Simulation summary

* aqueous protolytic equilibrium [Pd(C3H4N2)(H2O)3]²⁺ ⇄ [Pd(C3H4N2)(OH)(H2O)2]⁺ + H⁺, ligand, in any protonation state: pyrazole: r2SCAN-D4/SMD//B3LYP-D4 with 12 explicit outer waters (remark: the same calculation in ωB97M-V/SMD missed its lab check; the method's mean absolute error on like measurements is 2.6 log units) acid ionization constant (pK_a) at 25 °C 0.3
* the aqueous equilibrium [CrCl4(H2O)2]⁻ ⇌ [CrCl4(OH)(H2O)]²⁻ + H⁺: ωB97M-V/C-PCM//B3LYP-D4 with no outer waters and a literature proton hydration energy (remark: the same calculation in ωB97M-V/SMD missed its lab check) acid ionization constant (pK_a) at 25 °C 6.9
* dissociation step [Mg(OH)(H2O)5]⁺ = [Mg(OH)2(H2O)4] + H⁺ (aqueous): PBE0-D3(BJ)/SMD//B3LYP-D4 with 12 explicit outer waters (remark: the same calculation in ωB97M-V/SMD missed its lab check; the method's mean absolute error on like measurements is 2.2 log units) acid ionization constant (pK_a) at 25 °C 11.4
* loss of H⁺ from [Co(C2H5O7P2)(H2O)4]⁻ to give [Co(C2H4O7P2)(H2O)4]²⁻ in aqueous solution, ligand, in any protonation state: 1-hydroxyethane-1,1-diphosphonate: ωB97M-V/SMD//B3LYP-D4 with 12 explicit outer waters (remark: this method missed its lab check; the method's mean absolute error on like measurements is 1.6 log units) acid ionization constant (pK_a) at 25 °C 6.2, standard-state reaction Gibbs free energy (25 °C) 35.4 kJ/mol
* aqueous equilibrium [Ce(C3H3O4)(H2O)7]²⁺ + H2O ⇌ [Ce(C3H2O4)(H2O)8]⁺ + H⁺, ligand, in any protonation state: malonate: PBE0-D3(BJ)/SMD//B3LYP-D4 with no outer waters and a literature proton hydration energy (remark: the same calculation in ωB97M-V/SMD missed its lab check; the method's mean absolute error on like measurements is 4.1 log units) acid ionization constant (pK_a) at 25 °C 4.6
* reversible dissociation of H2O2(aq) to HO2⁻(aq) and H⁺(aq), ligand, in any protonation state: peroxide: ωB97M-V/SMD//B3LYP-D4 with 12 explicit outer waters (remark: the method's mean absolute error on like measurements is 1.1 log units) acid ionization constant (pK_a) at 25 °C 9.7, standard-state reaction Gibbs free energy (25 °C) 55.3 kJ/mol
* H⁺ release from aqueous [Cu(H3SiO4)(H2O)5]⁺ with elimination of H2O to form dissolved [Cu(H3SiO4)(OH)(H2O)3], ligand, in any protonation state: silicate: ωB97M-V/C-PCM//B3LYP-D4 with no outer waters and a literature proton hydration energy (remark: the same calculation in ωB97M-V/SMD missed its lab check) acid ionization constant (pK_a) at 25 °C 5.8
* the aqueous equilibrium C6H10NO6⁺ ⇌ C6H9NO6 + H⁺, ligand, in any protonation state: nitrilotriacetate: ωB97M-V/SMD//B3LYP-D4 with 12 explicit outer waters plus a DLPNO-CCSD(T) correction found without them (remark: the method's mean absolute error on like measurements is 1.0 log units; a structure keeps a stray imaginary mode) acid ionization constant (pK_a) at 25 °C 1.6